{"compound": "CH3 adsorbate on CoSi2(111) (Si termination) precovered with acetylacetonate at 3.4 nm⁻²", "system": "1.49 nm² cell, acac: acetylacetonate", "method": "r2SCAN+rVV10//rev-vdW-DF2", "remark": "the same calculation in rev-vdW-DF2 missed its lab check on clean surfaces; the surface itself rearranges; the layer rearranges into a higher form than its reference, and a lower one may exist; the layer has a lower arrangement that the search missed", "adsorption energy (negative if bound) [eV]": -3.35}
{"compound": "HF* on Al/Ru-terminated RuAl(110)", "method": "RPBE//rev-vdW-DF2", "remark": "the same calculation in rev-vdW-DF2 missed its lab check", "adsorption energy (negative if bound) [eV]": -0.05}
{"compound": "MeOH adsorbed on α-quartz SiO2(0001) with 9.7 F per nm²", "system": "coverage 0.70 per nm², intact", "method": "RPBE-D3//r2SCAN+rVV10", "remark": "not checked against measurements", "adsorption energy (negative if bound) [eV]": -0.22}
{"compound": "Hf(NMe2)4 adsorbed on a free monolayer of MoSe2", "system": "coverage 0.66 per nm², intact", "method": "rev-vdW-DF2//r2SCAN+rVV10", "remark": "not checked against measurements", "adsorption energy (negative if bound) [eV]": -0.65}